Calculated properties

1. h-BN (P63/mmc), Al on B's site next to Be on B's site, at the measured lattice, charge 0, spin 1/2, about C1 symmetry, nucleus: N with 2 B at 1.41 Å and 1 Be at 1.55 Å, 2.55 Å from the atom with the most spin: HSE06 principal component of A(¹⁴N) with the smallest absolute value 4.15 MHz, ¹⁴N HFC principal value A_ii (second largest in magnitude) 4.34 MHz, A(¹⁴N) principal value (largest in magnitude) 14.6 MHz, core contribution to A_iso(¹⁴N) -3.19 MHz
2. tetragonal P42/nmc ZrO2 in which N replaces 1.56% and F replaces 1.56% of the anions, Zr32O62NF supercell, cell shape and volume relaxed to zero stress: r2SCAN+rVV10 effective coordination number around F 3.3
3. transformation of Br2 plus SiH2(GeH3)2 into GeH3Br plus SiH2Br(GeH3) under aqueous conditions, purely implicit solvation in pure water, undissociated molecules at 1 M: PBE0-D3(BJ)/SMD//B3LYP-D4 (remark: checked against only a few measurements) reaction Gibbs energy Δ_rG at 25 °C -246.1 kJ/mol
4. Al2O3(1-102) (α phase, clean surface), surface Al atom (bonded to 5 O, and to Br of the adsorbate; 0.1 Å below the adsorbate-free surface's top heavy atom) beside reacted HBr (split into Br (on Al) and H (on O)), adsorption density 0.82 nm⁻²: PBEsol ΔSCF on r2SCAN+rVV10 geometries (remark: its lab check passed, but had no case like this; its calibration, in a metal, may not carry over; other products may be lower) Al 2p3/2 core-level binding energy (CLBE, from the surface's pre-adsorption vacuum level, aligned to one measured peak) 78.99 eV
5. α-cristobalite SiO2(101) with 4.9 single silanols per nm², reaction O-H* + BEt3 → O-BEt2* + C2H6 (first ligand exchange), 1.63 nm² cell: HSE06-D3(BJ)//r2SCAN+rVV10 (remark: not checked against measurements) binding energy of the reactant to the surface (negative if bound) -0.55 eV, reaction energy from separated reactants to separated products -1.66 eV, reaction energy at the best site found, after byproduct desorption and relative to the separated reactants -1.70 eV, reaction energy from isolated reactants to adsorbed products (before desorption) -1.92 eV, desorption energy of the gaseous byproduct 0.27 eV
6. an extra Ti atom in amorphous Al2O3, charge +2, Fermi level at mid-gap, mean over cells' lowest sites: HSE06 on r2SCAN geometries (remark: not checked against measurements; a learned potential made the glass) solution energy referenced to the isolated Ti atom -5.90 eV
7. reduced-density amorphous InGaZnO4 (ρ = 5.53 g cm⁻³), O atom (neighbours Ga at 1.88 Å (which has 4 O), In at 2.01 Å (4 O), Zn at 2.05 Å (4 O)), pristine, quenched model 7, 1 eV broadening, energies calibrated against the measured ZnO peak: r2SCAN with a full core hole (remark: such values missed their lab check; a learned potential made the glass) O K-edge absorption threshold (taken at a cross-section of 0.25 Mb) 530.62 eV, center of gravity of the O K-edge absorption from 528 to 548 eV 538.25 eV, O K-edge XANES peak energy (peak 1 of 5) 531.1 eV, energy of the 2nd of 5 maxima in the oxygen K-edge X-ray absorption spectrum 534.5 eV, O K-edge absorption peak energy (3rd of 5 peaks) 537.2 eV, 4th peak energy in O K-XANES (of 5 peaks) 541.2 eV
8. titanium diboride (TiB2) (P6/mmm), vacancy-mediated migration of tantalum, substituting for Ti, as a complex with a vacant Ti site: optB86b-vdW on r2SCAN geometries (remark: not checked against measurements; activation energies built on it missed their lab check) barrier to migration parallel to the (001) plane 7.49 eV, E_m (3D), upper bound 10.63 eV, highest saddle-point energy for solute jumps, relative to the most stable solute–vacancy pair 7.49 eV
9. reaction HfCp(NH)Cl3* → HfCpCl3* + NH* on Hf/N-terminated HfN(100): r2SCAN+rVV10//rev-vdW-DF2 (remark: this method puts whole depositions too far uphill) energy change of the surface reaction, each species adsorbed on its own 1.42 eV
10. formerly bare c-TaN(100) after exchanging 7.8 N per nm² for O at 2 O per N, 0.77 nm² surface cell: r2SCAN+rVV10 (remark: a rebuilt layer, which a real surface needn't reach; from a provisional projection; r2SCAN+rVV10's magnetism here may be an artefact; the slab may be too thin; the starting surface has a lower form) initial-state average ICOHP of the back bonds to N left unbroken, for surface Ta that gains 1 added O neighbors -3.33 eV, mean ICOHP of the intact Ta–N back bonds after modification, for surface Ta bonded to 1 added O -3.52 eV
11. wz-AlN containing Mg and Zr at overall cation-site fractions of 12.5% and 12.5%, with the dopants filling consecutive (0001) cation layers in turn, stress-free Al36Mg6Zr6N48 supercell, lowest-barrier unconstrained polarization reversal pathway found in 48 f.u.: HSE06 on r2SCAN+rVV10 geometries calculated band gap (at the transition state) 3.19 eV
12. the reaction Ru(Me-amd)2(CO)2* → Ru(Me-amd)2(CO)* + CO* on Ru(10-15) precovered with 10.6 B per nm², 1.69 nm² cell, Me-amd: N,N'-dimethylacetamidinate: optB88-vdW//rev-vdW-DF2 (remark: the same calculation in rev-vdW-DF2 missed its lab check on clean surfaces' barriers; the surface itself rearranges; a bond is so stretched that an adsorbate may be little more than its pieces; the barrier may be far too high, as the path may not begin at the reactant's lowest pose; the saddle has no imaginary mode on a rigid slab; the search may have missed a lower arrangement of the layer) activation barrier relative to the adsorbed reactant 0.42 eV
13. Si0.5Ge0.5(100)-(2×1), with one H on each dimer atom, band of the Ge-H stretch of GeH bonded to three Si (one mode per cell) at the reacting site after the step Si-H* + Hf(NEtMe)4 → Si-Hf(NEtMe)3* + HNEtMe, 1.2 nm² cell: PBEsol (remark: not checked against measurements; one random arrangement of the alloy; the product may have lower forms; rough, from few k-points) absolute IR intensity A per cell (E ∥ surface, both directions summed) 39 km/mol
14. beta-trisilicon tetranitride, (Ge_Si + Ge_Si) complex, q = -1, S = 1/2, approximately C1 symmetry: HSE06 (remark: this charge is never the stable one) summed spin population Σρ(Ge) 0.35 electrons, summed spin population Σρ(N) 0.49 electrons, summed spin population Σρ(Si) 0.16 electrons
15. wurtzite aluminium nitride (P63mc), Cr_Al, charge +2, spin 1/2, about Cs symmetry, nucleus: Al with 4 N at 1.87 to 1.98 Å, 3.12 Å from the atom with the most spin: DD-PBE0 on HSE06 geometries (remark: the isotropic part lacks core polarization) ²⁷Al Fermi contact coupling A_iso 4.45 MHz, ²⁷Al anisotropic hyperfine constant b (A∥ = a + 2b) 0.56 MHz
16. bare Pd(111) surface, ordered monolayer of the thiol C8H18S (R-SH → RS* + ½ H2, R = octyl): r2SCAN+rVV10 on rev-vdW-DF2 geometries (remark: not checked against measurements; r2SCAN+rVV10's magnetism here may be an artefact; a small difference, which magnifies errors) differential reaction energy per molecule from 3.81 to 4.36 molecules/nm² (negative = favorable) -1.4 eV, differential reaction energy per molecule from 4.36 to 5.09 molecules/nm² (negative = favorable) -1.2 eV
17. 4H-carborundum, (Mg_Si + Mg_Si) complex, 4H polytype, charge 0, spin 2, on the hexagonal site of Si and the quasi-cubic site of Si, about C1 symmetry, nucleus: C with 3 Si at 1.84 to 1.86 Å and 1 Mg at 2.15 Å, 3.47 Å from the atom with the most spin, mean of 3 alike: PBEsol on HSE06 geometries (remark: a state with opposed spins is lower; the ground state is unsure) isotropic ¹³C hyperfine coupling constant 6.24 MHz, dipolar ¹³C hyperfine coupling constant T (A∥ = a_iso + 2T) 8.25 MHz, site spin magnetisation (Voronoi-cell integration) 0.364 electrons
18. In-Ga-Zn oxide (amorphous, 2:1:3 metal atomic ratio), O atom (bonded to 1 In, 2 Ga and 1 Zn; to 2 Ga and 1 Zn without the defect; 3.96 Å from the defect) at an O vacancy holding two H (charge +2; as one H on metal and a hydroxyl; the missing O was bonded to 3 In and 1 Zn; nearest metals In at 2.0 Å, Zn at 2.3 Å, In at 2.4 Å, In at 2.8 Å and Zn at 2.8 Å): r2SCAN (remark: not checked against measurements; a learned potential made the glass; without the cell's charged background, about 0.2 eV higher per unit of positive charge; with the core hole its sign may differ) ΔE_B(O 1s, initial state) with respect to the pristine-film O average 0.87 eV, initial-state O 1s core-level shift (CLS) from the same atom's binding energy in the pristine structure 1.01 eV
19. gaseous CuCp(CO), name: carbonyl(cyclopentadienyl)copper: binary-encounter-Bethe (BEB) theory on G0W0 levels//ωB97X-D3(BJ) (remark: not checked against measurements) total electron ionization cross section at 10 eV 0.614 Å², total electron ionization cross section at 12 eV 1.38 Å², total electron ionization cross section at 15 eV 3.05 Å², total electron ionization cross section at 20 eV 6.35 Å², total electron ionization cross section at 30 eV 11.7 Å², total electron ionization cross section at 50 eV 16.6 Å²
20. surface reaction RhCl(PF3)2_ads → Rh(PF3)2_ads + Cl_ads on Rh(111) with 6.4 × 10¹⁴ cm⁻² of preadsorbed CH3, surface cell area 1.57 nm²: optB88-vdW//rev-vdW-DF2 (remark: the same calculation in rev-vdW-DF2 missed its lab check on clean surfaces' barriers; the saddle has no imaginary mode on a rigid slab; any barrier to entering the layer is left out) apparent activation energy relative to the gas-phase reactant -2.79 eV
21. interstitial O near the interface of Si2N2O on Si(001), 0.3 Å into the Si from interface 2, bonded to 2 Si at charge 0, bonded to 2 Si at charge -2: HSE06 (remark: one site in one model; a metastable level; its rebonding leaves an atom further out short of a bond; the defect moves or rebonds away from this site; this method missed its lab check) defect level (-1/-2) above E_V of silicon 0.44 eV, thermodynamic transition level (-1/-2), energy below the conduction band minimum of Si 0.68 eV, Fermi level above the amorphous Si2N2O VBM at which charge states -1 and -2 have equal formation energy 2.22 eV, depth of the (-1/-2) defect level below the conduction band edge of amorphous Si2N2O 2.79 eV
22. SiGe (F-43m) with Tl on 1.56% of the Si sites (3.7×10²⁰ cm⁻³), ordered alloy, periodic array of neutral dopants, at the undoped r2SCAN lattice, no spin-orbit coupling: LAK on r2SCAN geometries (remark: not checked against measurements) shift of the valence band maximum on doping, referenced to the host atomic cores 0.181 eV, Bloch spectral weight of the VB edge 74 %, Tl contribution to the valence band maximum 7.5 %, CBM energy of the doped crystal relative to the pristine CBM, after alignment at the host cores 0.025 eV, unfolded weight at the conduction band edge E_c 98 %, Tl share of the CB edge 0.5 %
23. diamond-cubic Ge (Fd-3m), Al on Ge's site next to N on Ge's site, at the measured lattice, charge -1, spin 1/2, about Cs symmetry, nucleus: N with 1 Al at 1.90 Å and 2 Ge at 1.94 to 1.95 Å, part of the defect, 2.87 Å from the atom with the most spin: HSE06 (remark: this charge is never the stable one) principal component of A(¹⁴N) with the smallest absolute value 47.0 MHz, ¹⁴N HFC principal value A_ii (second largest in magnitude) 47.0 MHz, A(¹⁴N) principal value (largest in magnitude) 64.1 MHz, core contribution to A_iso(¹⁴N) -5.25 MHz
24. V_Si with 4 H atoms added, near the interface of Si3N4 on Si(001), 3.8 Å on the silicon side of interface no. 1: r2SCAN (remark: one site in one model; the defect moves or rebonds away from this site; includes a wider rearrangement of the stack; its rebonding leaves an atom further out short of a bond; not checked against measurements) E(products) − E(reactants) for passivation by atom exchange with molecular H2, with ε_F at silicon midgap -2.79 eV
25. Ti2AlN (P63/mmc), B trapped at a vacancy of Ti, B next to 4 Al and 5 Ti, one Al atom moved from its own site to a site of Ti: PBEsol on rescaled r2SCAN geometries (remark: not checked against measurements) ZPE-uncorrected E_bind(B_i–vacancy) with attraction taken as positive 0.65 eV, zero-point-corrected vacancy binding energy E_bind of interstitial B (ZPE from r2SCAN, positive when binding is favorable) 0.68 eV
26. hexagonal lanthanum sesquioxide (P-3m1), (Zr_La + O_i) complex, charge +2, spin 1/2, about C1 symmetry, nucleus: Zr with 6 O at 2.05 to 2.33 Å, part of the defect, 2.33 Å from the atom with the most spin: DD-PBE0 on HSE06 geometries (remark: the isotropic part lacks core polarization) b(⁹¹Zr) (axial hf coupling, A∥ = a + 2b) 0.23 MHz
27. Al3O3N in the amorphous state, reaction Al-O + NH3 → Al-NH2 + H-O of one molecule with one Al-O bond, O bound to 3 Al is displaced from Al with 3 O and 2 N ligands, at a single representative 1.98 Å bond forming Al–O–Al angles of 88° and 123°: r2SCAN+rVV10 (remark: a learned potential made the glass; other bonds change too) zero-point energy correction to the pre-reaction complex energy (relative to the free gas and the empty glass) 0.14 eV, ΔE_ZPE at the TS (vs. free gas + empty glass) 0.04 eV, reaction-energy zero-point correction ΔZPE (free gas and pristine glass as reference) 0.17 eV
28. amorphous Ga2O3, O atom (bonded to 3 Ga at 1.85 to 1.91 Å), defect-free, quenched sample 5: LAK on r2SCAN geometries (remark: such values missed their lab check; a learned potential made the glass) oxygen-17 quadrupolar coupling C_Q 4.90 MHz
29. Pt substituting for W in amorphous WSi2, unweighted average over sites: r2SCAN (remark: a learned potential made the glass) Pt Bader charge -1.47 e, QTAIM atomic volume of Pt 20.3 Å^3, atomic magnetic moment of Pt 0 μ_B, separation of the platinum atom from its closest neighbor 2.40 angstrom
30. O-back-bonded Si dangling bond (two Si neighbours plus one O) near SiO2 on Si(001), model 3, 0.7 Å into the Si from interface 2, total charge -1, reaction: Si-H → H in one of that atom's back bonds: HISS (remark: one path at one site in one model; a carrier stays in the bands, so the reacting atoms have another charge; the same calculation in HSE06 missed its lab check) E_a,fwd 2.17 eV, back-reaction barrier, E_b,rev 0.11 eV, reaction energy 2.07 eV
31. bare Cu(100) surface, ordered monolayer of the thiol C11H25NS (R-SH → RS* + ½ H2, R = 11-aminoundecyl), 5.26 × 10¹⁴ molecules/cm², 2 per cell: optB88-vdW on rev-vdW-DF2 geometries (remark: not checked against measurements; without the metal adatoms that real thiolates bind) monolayer formation energy per molecule from the uncoated substrate and the vapor (negative values favorable) -2.76 eV
32. In-Ga-Zn oxide (amorphous, 5:1:3 metal atomic ratio), metal atom (of those within 4 Å) whose 1s level changes most at interstitial H (charge +1): HSE06 ΔSCF on r2SCAN geometries (remark: not checked against measurements; a learned potential made the glass; some sites aren't minima in HSE06; some sites include a lasting rearrangement of the glass) 1σ scatter in ΔE_B(In 3d) over 14 sites where the atom is In 0.24 eV, 1σ scatter in ΔE_B(Zn 2p) over 8 sites where the atom is Zn 0.15 eV